Computed values

| Compound | Space group | Theory | Result |
|---|---|---|---|
| CaIrZn | Imma | DFT-r2SCAN | imaginary part of the interband dielectric function at 0.5 eV 73; imaginary part of the interband dielectric function at 0.75 eV 46; imaginary part of the interband dielectric function at 1 eV 32; imaginary part of the interband dielectric function at 1.25 eV 26; imaginary part of the interband dielectric function at 1.5 eV 24; imaginary part of the interband dielectric function at 2 eV 16 |
| Ca2Ir2Ga3 | C2/m | DFT-r2SCAN | imaginary part of the interband dielectric function at 3 eV 9.7; imaginary part of the interband dielectric function at 5 eV 6.3 |
| IrPt3Zn4 | P4/mmm | DFT-r2SCAN | imaginary part of the interband dielectric function at 3 eV 11; imaginary part of the interband dielectric function at 5 eV 6.3 |
| Sc3ZrIr4 | R-3m | DFT-r2SCAN | imaginary part of the interband dielectric function at 0.5 eV 64; imaginary part of the interband dielectric function at 0.75 eV 38; imaginary part of the interband dielectric function at 1 eV 26; imaginary part of the interband dielectric function at 1.25 eV 27; imaginary part of the interband dielectric function at 1.5 eV 25; imaginary part of the interband dielectric function at 2 eV 12 |
| BaYbAsBr | R3m | r²SCAN+rVV10 | imaginary part of the interband dielectric function at 3 eV 3.8; imaginary part of the interband dielectric function at 5 eV 5.6 |
| Mg2Cu5Ga4 | Fmmm | DFT-r2SCAN | imaginary part of the interband dielectric function at 3 eV 12; imaginary part of the interband dielectric function at 5 eV 5.3 |
| YZrIr4 | F-43m | DFT-r2SCAN | imaginary part of the interband dielectric function at 0.5 eV 62; imaginary part of the interband dielectric function at 0.75 eV 66; imaginary part of the interband dielectric function at 1 eV 61; imaginary part of the interband dielectric function at 1.25 eV 41; imaginary part of the interband dielectric function at 1.5 eV 37; imaginary part of the interband dielectric function at 2 eV 46 |
| RbCd4As3 | R-3m | r²SCAN+rVV10 | imaginary part of the interband dielectric function at 3 eV 17; imaginary part of the interband dielectric function at 5 eV 7.1 |
| Ti2RhAl | F-43m | DFT-r2SCAN | imaginary part of the interband dielectric function at 3 eV 18; imaginary part of the interband dielectric function at 5 eV 8.5 |
| Sr4Ni3C5 | C2/m | DFT-r2SCAN | imaginary part of the interband dielectric function at 3 eV 7.2; imaginary part of the interband dielectric function at 5 eV 3.6 |
| Ni2MnIrO8 | Cmmm | r²SCAN+U | imaginary part of the interband dielectric function at 0.5 eV 20; imaginary part of the interband dielectric function at 0.75 eV 19; imaginary part of the interband dielectric function at 1 eV 14; imaginary part of the interband dielectric function at 1.25 eV 13; imaginary part of the interband dielectric function at 1.5 eV 12; imaginary part of the interband dielectric function at 2 eV 9.2 |
| GdCdSn2 | P4/mmm | DFT-r2SCAN | imaginary part of the interband dielectric function at 3 eV 13; imaginary part of the interband dielectric function at 5 eV 6.9 |
| Cs2Au3Tl | Pmma | DFT-r2SCAN | imaginary part of the interband dielectric function at 3 eV 7.2; imaginary part of the interband dielectric function at 5 eV 3.6 |
| FePdSi | P4/nmm | DFT-r2SCAN | imaginary part of the interband dielectric function at 3 eV 14; imaginary part of the interband dielectric function at 5 eV 9.3 |
| Mg2ScNb3N6 | C2/m | DFT-r2SCAN | imaginary part of the interband dielectric function at 3 eV 6.6; imaginary part of the interband dielectric function at 5 eV 3.7 |
| In3Bi2 | C2/c | r²SCAN+rVV10 | imaginary part of the interband dielectric function at 3 eV 15; imaginary part of the interband dielectric function at 5 eV 4.0 |
| Nb5Pt4Au | P4/mmm | DFT-r2SCAN | imaginary part of the interband dielectric function at 3 eV 16; imaginary part of the interband dielectric function at 5 eV 13 |
| ReB2-type ruthenium diboride | - | DFT-r2SCAN | imaginary part of the interband dielectric function at 0.5 eV 47; imaginary part of the interband dielectric function at 0.75 eV 26; imaginary part of the interband dielectric function at 1 eV 19; imaginary part of the interband dielectric function at 1.25 eV 22; imaginary part of the interband dielectric function at 1.5 eV 13; imaginary part of the interband dielectric function at 2 eV 21 |
| Mg2Pt2ZnSi | Ibam | DFT-r2SCAN | imaginary part of the interband dielectric function at 3 eV 6.9; imaginary part of the interband dielectric function at 5 eV 5.9 |
| BaPb | Cmcm | DFT-r2SCAN | imaginary part of the interband dielectric function at 0.5 eV 18; imaginary part of the interband dielectric function at 0.75 eV 6.7; imaginary part of the interband dielectric function at 1 eV 4.9; imaginary part of the interband dielectric function at 1.25 eV 5.2; imaginary part of the interband dielectric function at 1.5 eV 15; imaginary part of the interband dielectric function at 2 eV 16 |
| LiYbBi | Pnma | r²SCAN+rVV10 | imaginary part of the interband dielectric function at 0.5 eV 10; imaginary part of the interband dielectric function at 0.75 eV 10; imaginary part of the interband dielectric function at 1 eV 6.8; imaginary part of the interband dielectric function at 1.25 eV 6.8; imaginary part of the interband dielectric function at 1.5 eV 4.5; imaginary part of the interband dielectric function at 2 eV 5.1 |
| CrMn2 | P-3m1 | DFT-r2SCAN | imaginary part of the interband dielectric function at 0.5 eV 105; imaginary part of the interband dielectric function at 0.75 eV 37; imaginary part of the interband dielectric function at 1 eV 20; imaginary part of the interband dielectric function at 1.25 eV 11; imaginary part of the interband dielectric function at 1.5 eV 7.9; imaginary part of the interband dielectric function at 2 eV 5.2 |
| Ca2IrPd3Sb4 | P-4m2 | DFT-r2SCAN | imaginary part of the interband dielectric function at 3 eV 8.3; imaginary part of the interband dielectric function at 5 eV 7.9 |
| Ti3In2Al | P4/mmm | DFT-r2SCAN | imaginary part of the interband dielectric function at 0.5 eV 60; imaginary part of the interband dielectric function at 0.75 eV 35; imaginary part of the interband dielectric function at 1 eV 36; imaginary part of the interband dielectric function at 1.25 eV 24; imaginary part of the interband dielectric function at 1.5 eV 22; imaginary part of the interband dielectric function at 2 eV 18 |